Calculated properties

According to r2SCAN molecular dynamics, one impact of a neutral 6.8 eV Xe atom on clean Pt(111) surface (incidence angle 45° from the surface normal, impact parameters 1.08 and 1.87 Å to two top-layer Pt atoms, slab at 0 K) (remark: one trajectory, not a mean) has a largest depth attained by Xe along the inward normal from the uppermost host atom (negative above it) of -1.79 angstrom, a distance of closest approach between the projectile and any Pt atom of 2.23 angstrom and a largest kinetic energy acquired by a recoiling Pt atom of the target of 1.18 eV.